Formula, Symmetry, Theory, G [GPa], Young's modulus (Y) [GPa]
HfCrCo intermetallic, Amm2, r²SCAN, 52, 134
bismuth platinum selenide (BiPtSe), P2_13, r²SCAN, 36, 97
Ti6Si2B, P-62m, GGA-PBEsol, 109, 266
TiSi2O6, C2/c, r²SCAN, 72, 178
sodium barium platinum arsenide (Na15Ba12PtAs16), Cm, r²SCAN+rVV10, 24, 59
ZrSi2O6, C2/c, r²SCAN, 57, 144
GaLaTeO6, P-31c, r²SCAN+rVV10, 60, 159
zinc aluminum sulfide (ZnAl2S4), I-4, r²SCAN, 32, 79
ScCu3 intermetallic, I4/mmm, r²SCAN, 43, 114
thorium hafnium nitride (ThHfN2), R-3m, r²SCAN, 144, 354
lutetium rhodium aluminum silicide (Lu2RhAl4Si2), I4/mmm, r²SCAN, 64, 161
titanium rhodium tin antimonide (Ti4Rh4SnSb3), P-43m, r²SCAN, 47, 128